First-principles data

Formula & Symmetry & Theory & Result \\
\hline
MgRbBr3 & P6_3/mmc, no. 194 & r²SCAN+rVV10 & nearest neighbours (Mg–Br) 2.65 Å; nearest neighbours (Rb–Br) 3.70 Å \\
Sr2RbF6 & Fmmm, no. 69 & r²SCAN & nearest neighbours (Sr–F) 2.50 Å; nearest neighbours (Rb–F) 2.82 Å \\
Zr3Mn8Al & P3m1 & r²SCAN & nearest neighbours (Mn–Mn) 2.51 Å; nearest neighbours (Mn–Al) 2.91 Å; nearest neighbours (Zr–Mn) 2.94 Å \\
In3AgRh2Mg3 & P-62m, no. 189 & r²SCAN & nearest neighbours (Mg–Rh) 2.73 Å; nearest neighbours (Mg–Ag) 2.75 Å; nearest neighbours (Rh–In) 2.88 Å \\
Ti4Ag3LaO12 & Im-3, no. 204 & r²SCAN & nearest neighbours (Ti–O) 1.97 Å; nearest neighbours (Ag–O) 2.24 Å; nearest neighbours (La–O) 2.64 Å \\
CuPdCeGe2 & I-4m2, no. 119 & r²SCAN & nearest neighbours (Cu–Ge) 2.49 Å; nearest neighbours (Pd–Ge) 2.49 Å; nearest neighbours (Ce–Ge) 3.25 Å \\
Eu5(BO3)3Cl & C2221 & r²SCAN & nearest neighbours (B–O) 1.37 Å; nearest neighbours (Eu–O) 2.40 Å; nearest neighbours (Eu–Cl) 2.86 Å \\
Al2PtY & Pnma, no. 62 & r²SCAN & nearest neighbours (Pt–Al) 2.54 Å; nearest neighbours (Y–Pt) 2.91 Å \\